Calculations on γ′-trinickel aluminide (Pm-3m) ((110) in-plane biaxial strain of +3.6%, no out-of-plane cell relaxation) with PBEsol+DMFT yield a largest lasting moment of a d shell in the paramagnet of 0.181 μB, a largest instantaneous moment of a d shell of 1.012 μB and a mass enhancement of the quasiparticles of 1.772.

With LDA, we obtain for Na2HOBr (P21/m) a formation energy of -1.8 eV/atom.

Calculations on Cs2LiMoF6 (Fm-3m) with Hartree-Fock yield a magnetic moment of 0.3 μB/atom.

With LDA, we obtain for BaRhIrAl2 (I-4m2) a formation energy of -0.6 eV/atom.

With MS-PBEl, we obtain for MgZrN2 (I41/amd) (-2% biaxial strain in the (001) plane) a volume of 11 Å³/atom.

With HSE06, we obtain for TiWCrC3 (P3m1) a transverse speed of sound in a polycrystal of 4.268 km/s and an elastic Debye temperature of 660.4 K.

Calculations on BiGaSeO6 (P312) with PBEsol (remark: without LO-TO splitting) yield a highest zone-center phonon of 669 cm-1.

With PBEsol, we obtain for Sn5S2Te3 (Cm) (-1% biaxial strain in the (001) plane) a longest distance from S to its first shell of neighbours of 2.904 Å and a strain normal to the (001) plane of 1.096 %.

With LDA, we obtain for Pd2GeSi (Fm-3m) a volume of 14 Å³/atom.

Calculations on ZrTiVSi6 (Cm) with HSE06 yield a volume of 14 Å³/atom.

Calculations on TaTi3Si4 (Pm) with PBEsol yield a density of states within about 0.2 eV of the Fermi level of 0.491 states/eV per atom, a shear modulus (Hill average) of 106.8 GPa, a Young's modulus (Hill average) of 265.1 GPa, a Poisson's ratio (Hill average) of 0.241, a longitudinal speed of sound in a polycrystal of 7.093 km/s and a transverse speed of sound in a polycrystal of 4.146 km/s.

With r²SCAN, we obtain for half-Heusler ZrRhBi (with the lattice vectors of ZrRhSb) a computed band gap of 1.2 eV.